Within r²SCAN, NiTi₂O₆ (P4₂/mnm) is found to have a bulk modulus K of 231 GPa.
Within r2SCAN+U, KCu₂ScAl₂Si₂O₁₂ (P-1) is found to have a bulk modulus K of 58 GPa.